Calculated properties

* Si3N4 on the polar faces of GaN, N atom (bonded to 3 Si at 1.66 to 1.85 Å; 1.7 Å from the defect's centre; 3.6 Å into the amorphous Si3N4 from the interface at the N face (000-1) of GaN) at a Si dangling bond (backed by three N) (charge +1; 4.9 Å into the amorphous Si3N4 from the interface at the N face (000-1) of GaN) in a stack: HSE06 hybrid DFT (remark: one small model of the interface) intrinsic-atomic-orbital (IAO) charge of N (ground state) -1.08 e
* added fluorine atom in amorphous Ta4N, individual cell, highest-lying saddle on the easiest path for long-range transport, Ta at 1.99, 2.02, 2.07 Å, zero-point vibrational energy omitted: r2SCAN meta-GGA (remark: not checked against measurements; a most stable site has a host atom moved to another place, and a lower one may have been missed; for H in metallic glasses such barriers are mostly above the measured ones; a learned potential made the glass) activation energy of diffusion 2.15 eV
* Co (cobalt metal) (space group P63/mmc, no. 194), isolated 1.1 nm thick (11-20) slab, thickness of 9 atomic planes: r2SCAN on rescaled PBEsol geometries (remark: this method missed its lab check on elements' work functions) work function 4.50 eV
* pristine (0001) facet of α-phase Al2O3, surface O atom (bonded to 3 Al, and to Al of the adsorbate; 0.2 Å below the adsorbate-free surface's top heavy atom; one of 3 alike) beside intact adsorbed AlMeCl2, adsorbed at an areal density of 0.73/nm²: HSE06 ΔSCF on r2SCAN+rVV10 geometries (remark: its lab check passed, but had no case like this) core-level O 1s binding energy (from the vacuum level of the adsorbate-free surface, calibrated to one measured line) 536.38 eV, core-level O 1s binding-energy shift (relative to the substrate's own line) 1.15 eV
* rutile tin(IV) oxide, C substituting for O, charge +3, spin 1/2, about C1 symmetry, nucleus: O with 1 C at 1.38 Å and 2 Sn at 2.25 to 2.29 Å, 1.38 Å from the atom with the most spin: r2SCAN on HSE06 geometries (remark: this charge is never the stable one; a lower, rearranged state exists) quadrupole coupling eQVzz/h of ¹⁷O -7.76 MHz, net spin on the atom (in its Voronoi cell) 0.044 electrons
* Li+Sc co-substituted ZnO in the zinc blende structure (cation site fractions: Li 16.7%, Sc 16.7%), relaxed lattice parameters and positions (zero stress), one Zn32Li8Sc8O48 SQS, no configurational averaging: DFT-LDA (remark: not checked against measurements) lattice constant a 4.504 Å
* MoP (molybdenum monophosphide) (space group P-6m2, no. 187), Mn interstitial defect: r2SCAN meta-GGA Bader charge of Mn 0.09 e, magnetic moment of Mn 1.87 μB, relaxation volume 14.8 Å³, shortest Mn-P distance 2.09 Å, shortest Mn-Mo distance 2.48 Å
* Au on Zr's site in amorphous ZrB2, mean over sites: r2SCAN meta-GGA (remark: a learned potential made the glass) Bader charge of Au -0.59 e, Bader volume of Au 20.0 Å³, magnetic moment of Au 0 μB, distance from Au to its nearest atom 2.27 Å
* O vacancy close to the o-HfO2(100)/a-SiO2 heterointerface, 0.3 Å into the orthorhombic HfO2 from interface 1, total charge +2, reaction: H in the O vacancy + H on a nearby anion → the vacancy + H2: HSE06 hybrid DFT (remark: one path at one site in one model; an end point may not be fully relaxed; more than one step, with one saddle converged; the path dips below its end; not checked against measurements) reverse barrier 0.50 eV
* OsAl (space group Pm-3m, no. 221), vacancy-mediated migration of Ru, on the Os sublattice, in a pair with one Os vacancy: RPBE on r2SCAN geometries (remark: not checked against measurements; an upper bound; activation energies built on it missed their lab check) migration barrier (in all three dimensions) 2.72 eV, top of the highest hop in which the guest moves (above the lowest guest-vacancy pair) 2.27 eV
* Si–N bond cleavage by aqueous HF2⁻ in the silicon nitride cluster model Si(OH)3-NHSiH3, 1 additional explicit water molecule(s), etchant 1 mol/L, associative pathway: DLPNO-CCSD(T)/CBS//B3LYP-D4 plus ωB97M-V/SMD solvation (remark: this method missed its lab check; with so few waters the separated reactants lie too high, so the etchant seems too reactive) Gibbs energy of the product complex relative to the separated reactants (25 °C) -24.6 kJ/mol
* O vacancy with added 2 F near the interface of SiO2 on the polar faces of 4H-SiC, 0.7 Å deep in amorphous SiO2 measured from interface 2, SiO2 on the (000-1) C face of 4H-SiC: HISS (remark: one site in one model; not checked against measurements) binding energy (positive if bound) relative to 2 free F atoms (charge 0 before and after) 8.72 eV, binding energy (positive if bound) relative to 2 free F atoms (Fermi level at the VBM of 4H-SiC) 8.72 eV, binding energy (positive if bound) relative to 2 free F atoms (Fermi level at mid-gap of 4H-SiC) 8.72 eV
* an As dangling bond (backed by three Ga) with added H near the interface of HfO2 on GaAs(110), 1.1 Å into the GaAs from interface 2, the lower (110) face of GaAs against HfO2: HISS (remark: one site in one model; one charge is only metastable; a lower structure may be missing; the passivant doesn't stay bonded at the defect; the defect moves or rebonds away from this site; a nearby site is lower; a lower state of another sort isn't counted; includes a wider rearrangement of the stack; its depth differs with its charge; the same calculation in HSE06 missed its lab check) transition level above valence band of GaAs (-1/-2) 1.71 eV
* amorphous In-Ga-Zn-O (In:Ga:Zn = 1:1:2), O atom (bonded to 2 In, 1 Ga and 1 Zn; 3.57 Å from the defect) at interstitial H (charge -1; as H on metal; nearest metals Ga at 1.7 Å, Zn at 2.2 Å, In at 2.2 Å, Zn at 2.8 Å and In at 3.1 Å): r2SCAN meta-GGA (remark: not checked against measurements; a learned potential made the glass; usually not the lowest form at this charge; without the cell's charged background, about 0.2 eV higher per unit of positive charge; with the core hole its sign may differ) initial-state O 1s binding-energy shift (relative to its element's mean in the defect-free film) -0.33 eV, initial-state O 1s binding-energy shift (relative to the same atom without the defect) -0.17 eV
* amorphous In-Ga-Zn-O (In:Ga:Zn = 5:1:3), O atom (bonded to 2 In and 2 Zn; 3.47 Å from the defect) at an O vacancy holding one H (charge -1; as H on metal; the missing O was bonded to 2 In and 2 Zn; nearest metals Zn at 1.7 Å, Zn at 2.0 Å, In at 2.3 Å, In at 2.4 Å and Ga at 3.5 Å): r2SCAN meta-GGA (remark: not checked against measurements; a learned potential made the glass; it may ionize in a larger cell; metals trap two of the electrons, and in HSE06 such forms are almost never as stable as charge +1; without the cell's charged background, about 0.2 eV higher per unit of positive charge; with the core hole its sign may differ) initial-state O 1s binding-energy shift (relative to its element's mean in the defect-free film) -0.34 eV, initial-state O 1s binding-energy shift (relative to the same atom without the defect) -0.17 eV
* gas-phase ion-pair formation e⁻ + La(NH2)(OiPr)2 → La(NH2)(OiPr)⁺ + OiPr⁻ + e⁻: PBE0-D3(BJ)//ωB97X-D3(BJ) (remark: not checked against measurements) thermochemical threshold energy at 0 K 7.67 eV
* amorphous Ga-Zn-O with Ga:Zn = 1:2, O atom (bonded to 1 Ga and 3 Zn at 1.87 to 2.19 Å), quenched sample no. 3, free of defects: LAK on r2SCAN geometries (remark: such values missed their lab check; a learned potential made the glass; the sign means little, as η is near 1) quadrupole coupling C_Q of ¹⁷O 2.93 MHz
* rock-salt GaN co-doped with 2.08 at.% Li and 4.17 at.% Si (cation basis), relaxed lattice parameters and positions (zero stress), one Ga45Si2LiN48 SQS, no configurational averaging: r2SCAN+rVV10 (remark: the same calculation in HSE06 missed its lab check) computed band gap (counting any defect levels) 1.18 eV
* heterobilayer with HfS2 on top of polar CuInP2Se6, HfS2 on the polar layer's Cu-bearing face, √3×√3 on 1×1 cells twisted by 30°, polar layer strained to fit with its dipole pointing at the interface: rev-vdW-DF2 (remark: not checked against measurements; rough, as the gap is nearly or fully closed) electrostatic potential step (vacuum above minus below) 0.171 V
* amorphous In-Ga-O with In:Ga = 1:5, O atom (bonded to 1 In and 2 Ga; 2.40 Å from the defect) at an O vacancy holding one H (charge +1; as H on metal; the missing O was bonded to 3 Ga; nearest metals Ga at 1.9 Å, Ga at 2.1 Å, Ga at 2.4 Å, Ga at 3.4 Å and Ga at 3.6 Å): LAK on r2SCAN geometries (remark: such values missed their lab check; a learned potential made the glass; includes a lasting rearrangement of the glass) quadrupole coupling C_Q of ¹⁷O 6.69 MHz
* elementary step CHC* → C2* + H* on D0₂₃-type ZrAl3(110) with Al termination: RPBE//rev-vdW-DF2 activation barrier from the adsorbed reactant 0.92 eV
* Rh (elemental rhodium) (space group Fm-3m, no. 225), Sb randomly substituted for Rh, 2.9 for every 100 atomic sites of the perfect crystal: DFT (PBEsol) density 12.6 g/cm³, volume change from the perfect crystal with as many sites (uncertain by 0.5 points or more) 1.3 %
* amorphous In-Ga-Zn-O (In:Ga:Zn = 3:2:1), In atom (bonded to 5 O; to 6 O without the defect; 3.89 Å from the defect) at an O vacancy (charge 0; the missing O was bonded to 1 In, 1 Ga and 1 Zn; nearest metals Zn at 1.6 Å, Ga at 1.6 Å, In at 2.2 Å, Ga at 3.2 Å and Ga at 3.7 Å): r2SCAN meta-GGA (remark: such values missed their lab check, which had only other elements; a learned potential made the glass; the sign means little, as η is near 1) quadrupole coupling C_Q of ¹¹⁵In -215 MHz, field-gradient asymmetry η 0.94
* the reaction Ru(acac)2(CO)2* → Ru(acac)2(CO)* + CO* on Ru(0001) precovered with 7.5 O per nm², 1.59 nm² cell, acac: acetylacetonate: RPBE//rev-vdW-DF2 (remark: any barrier to entering the layer is left out) energy of the transition state relative to the gas-phase reactant 2.16 eV